Simulation summary

Q: What does r2SCAN+rVV10 give for orthorhombic Zr2TiCo2Si3 (Cmc2_1, orthorhombic) (remark: doubtful: it includes the strain energy of another functional's geometry)?
A: The mixing energy relative to Zr3Co2Si3 and Ti3Co2Si3 in the Cmcm structure is 14.29 meV atom⁻¹.